pristine (10$\bar{1}$0) surface of wurtzite ZnO, ordered monolayer of the thiol C2H6S (R-SH → RS* + H*, R = ethyl, H* on a surface anion), 3.98 molecules/nm², 2 per cell / rev-vdW-DF2 / average number of bonds to the surface: 1.5 per molecule / average adsorbate–substrate bond length d(S–Zn): 2.35 angstrom
bare rutile SnO2(110), ordered monolayer of the carboxylic acid C7H6O2 (R-COOH → RCOO* + H*, R = phenyl, H* on a surface anion), 3.11 molecules per nm², 2 per cell / rev-vdW-DF2 (remark: sensitive to the slab's thickness) / average number of bonds to the surface: 1.5 per molecule / average adsorbate–substrate bond length d(O–Sn): 2.15 angstrom
bare tetragonal SrTiO3(001), SrO-ended, ordered monolayer of the carboxylic acid C7H6O2 (R-COOH → RCOO* + H*, R = phenyl, H* on a surface anion), 3.3 molecules/nm², 1 per cell / rev-vdW-DF2 / average number of bonds to the surface: 4 per molecule / average adsorbate–substrate bond length d(O–Sr): 2.69 angstrom
clean W(110), ordered monolayer of C6H6O (R-OH → RO* + ½ H2, R = phenyl), 3.54 molecules/nm², 1 per cell / rev-vdW-DF2 / average number of bonds to the surface: 5 per molecule / d(O_mol–W_surf): 2.02 angstrom / average adsorbate–substrate bond length d(C–W): 2.44 angstrom
bare Rh(111), ordered monolayer of the carboxylic acid C13H10O2 (R-COOH → RCOO* + ½ H2, R = biphenyl-4-yl), 4.02 molecules per nm², 2 per cell / rev-vdW-DF2 / average number of bonds to the surface: 2 per molecule / average adsorbate–substrate bond length d(O–Rh): 2.08 angstrom
bare Ag(111), ordered monolayer of the alkyne C8H6 (R-C≡CH → RCC* + ½ H2, R = phenyl), 3.97 molecules per nm², 2 per cell / rev-vdW-DF2 / average number of bonds to the surface: 3 per molecule / average adsorbate–substrate bond length d(C–Ag): 2.29 angstrom
clean NiAl(110) surface, ordered monolayer of the phosphonic acid C6H2F5O3P (R-PO(OH)2 → RPO3H* + ½ H2, R = pentafluorophenyl), 3.46 molecules/nm², 2 per cell / rev-vdW-DF2 / average number of bonds to the surface: 2 per molecule / average adsorbate–substrate bond length d(O–Al): 1.93 angstrom